First-principles data

formula; symmetry; case; method; ionization potential [eV]
BaGaSbF(100) slab; P4/nmm; 9.6 Å thick film; DFT-HSE06; 3.6
ordered Cd0.25Zn0.75S0.75Se0.25(010) slab; Cm; 5.9 Å thick film; DFT-r2SCAN; 6.3
YAgS2(100) slab; C2; 10.0 Å thick film; DFT-HSE06; 6.7
BaMgY2O5(100) slab; Immm; 3.8 Å thick film; vdW-DF-cx; 4.1
CrAsTe; Pca21; (100) surface, 6.3 Å film; HSE12; 5.6
BaHAt(100) slab; P4/nmm; 7.1 Å thick film; DFT-HSE06; 5.2
Ba2SiO4(010) slab; P2_1/m; 5.7 Å thick film; r2SCAN+D4; 4.3
scheelite-type ScVO4; I41/a; (001) surface, 13.2 Å film; DFT-PBEsol; 7.7
SrAg2Te2(10-11) slab; P-3m1; 10.6 Å thick film; DFT (LDA); 4.4
LaOAt; -; neutral O vacancy in a sheet, 24-atom cell; DFT-r2SCAN; 3.8
CsAcSSe(11-20) slab; R3m; 6.7 Å thick film; DFT-HSE06; 4.3
Nb2Mo3Se10; Cm; freestanding sheet, 1 layer thick; rVV10; 5.6
ordered Rb2S0.5Se0.5(101) slab; P4/mmm; 4.5 Å thick film; DFT-PBEsol; 3.0
Bi2AsS2(010) slab; C2/m; 4.0 Å thick film; DFT-PBEsol; 4.9
Na2TiO3(001) slab; C2/c; 5.0 Å thick film; LAK; 5.0
SrPtO3; Cmcm; (110) surface, 6.1 Å film; HISS+SOC; 6.0